Computed values

rhombohedral In2Ga2AlSb5 (11-20) surface (R3m, #160), 6.8 Å thick by GGA-PBE → E_vac − E_VBM 4.7 eV
Mn2Au5 (C2/m), (100) surface, 13.5 Å film by GGA-PBEsol → magnetic moment 1.2 μ_B/atom
Mg2Sn2As3 (R3m), (11-20) surface, 4.0 Å film by r²SCAN (remark: doubtful: it includes the strain energy of another functional's geometry) → E_surf 0.4 J m⁻²
molysite (iron(III) chloride), sheet, 2-layer-thick film by optB88-vdW (remark: not the ground state) → E_vac − E_VBM 7.3 eV
B32 sodium thallide (001) surface, 5.8 Å thick by PET-OMat-S (machine-learned potential) → E_surf 0.3 J m⁻²
tetragonal In2Ga (001) surface (I4/mmm, #139), 18.9 Å thick by GGA-PBE → E_vac − EF 3.9 eV
Ni2GeSi (P21/m), (010) surface, 5.1 Å film by GGA-PBEsol → mean nearest-neighbour (NN) spacing 2.261 Å, height difference between the highest and lowest nuclei in the film 3.410 Å, minimum interatomic distance 2.232 Å
Cr3Si-type trimolybdenum silicide, As_Si, 1-in-8 replacement by PET-MAD-S 1.6 (machine-learned potential) → substitution energy 0.9 eV
CdZnSe2 (P3m1), (11-20) surface, 4.2 Å film by LDA → EA 3.6 eV
B5N2P3 (Imm2), (010) surface, 22.2 Å film by PET-OMat-S+D3(BJ) (machine-learned potential) → E_surf 2.3 J m⁻²
orthorhombic Fe5Ni (010) surface (Cmmm, #65), 18.1 Å thick by LDA → average DOS within approximately ±0.2 eV of the Fermi level 1.316 states/eV per atom, spin polarization around the Fermi energy -36.64 %, maximum local spin moment 2.652 Bohr magnetons
zircon-type scandium orthophosphate (110) surface, 7.1 Å thick by PET-OMAD-S (machine-learned potential) → E_surf 0.9 J m⁻²